Computed values

α-cristobalite SiO2(101) with 4.9 single silanols per nm², etch step (*O)3Si(OCH3) + HCl(g) → (*O)3SiCl + CH3OH(g) (HCl replacing OCH3), 1.63 nm² cell by r2SCAN+rVV10 → E_HOMO − E_vac of the slab before reaction -7.68 eV, E_LUMO − E_vac of the slab before reaction -1.42 eV, vacuum-referenced energy of the slab's highest occupied state after reaction and desorption of any volatile product -8.24 eV, vacuum-referenced energy of the slab's lowest unoccupied state after reaction and desorption of any volatile product -1.59 eV